Calculated properties

* Si, Cu(Si) center, charge +1, spin 1, about C3v symmetry, nucleus: Si with 4 Si at 2.35 to 2.39 Å, 3.87 Å from the atom with the most spin, mean of 3 alike: r²SCAN on HSE06 geometries (remark: the ground state is unsure) net spin on the atom (in its Voronoi cell) 0.018 electrons